DFT results

compound, symmetry, case, theory, remark, result
quartz (SiO2), "P3_221, trigonal", "Zn dopant on a Si site, charge -1, spin 1/2, about C2 symmetry, nucleus: O with 1 Si at 1.59 Å and 1 Zn at 1.86 Å, with the most spin, mean of 4 alike", HSE06 hybrid DFT, -, ¹⁷O isotropic hyperfine coupling constant -14.0 MHz; A_dip(¹⁷O) (A∥ = A_iso + 2A_dip) -32.0 MHz; Voronoi spin population of the atom 0.197 electrons; spin-up minus spin-down s occupation in the atom's PAW sphere 0.003 electrons; atomic p spin population ρp (PAW sphere) 0.167 electrons
monoclinic HfO2, "P2_1/c, monoclinic", "C dopant on an O site adjacent to an O monovacancy, charge +1, spin 1/2, on the O site with 4 Hf at a mean 2.20 Å and the O site with 3 Hf at a mean 2.08 Å, about C1 symmetry, nucleus: O with 3 Hf at 2.01 to 2.17 Å, 3.03 Å from the atom with the most spin", HSE06 hybrid DFT, this charge is never the stable one, ¹⁷O isotropic hyperfine coupling constant -4.36 MHz; A_dip(¹⁷O) (A∥ = A_iso + 2A_dip) -3.60 MHz; ¹⁷O quadrupole coupling constant 0.94 MHz; η 0.19; Voronoi spin population of the atom 0.020 electrons; spin-up minus spin-down s occupation in the atom's PAW sphere 0.001 electrons
corundum (Al2O3), -, "interstitial O adjacent to interstitial O, charge +2, spin 1, about C1 symmetry, nucleus: O with 4 Al at 1.87 to 1.99 Å, 2.41 Å from the atom with the most spin", PBEsol on HSE06 geometries, -, ¹⁷O isotropic hyperfine coupling constant -3.98 MHz; A_dip(¹⁷O) (A∥ = A_iso + 2A_dip) -6.92 MHz; ¹⁷O quadrupole coupling constant 1.51 MHz; Voronoi spin population of the atom 0.083 electrons
B4 ZnO, -, "Se dopant on an O site, charge +1, spin 1/2, about C1 symmetry, nucleus: O with 4 Zn at 1.92 to 2.00 Å, 3.28 Å from the atom with the most spin", PBEsol on HSE06 geometries, "rough, as it's sensitive to the k-mesh", ¹⁷O isotropic hyperfine coupling constant -1.12 MHz; A_dip(¹⁷O) (A∥ = A_iso + 2A_dip) -2.81 MHz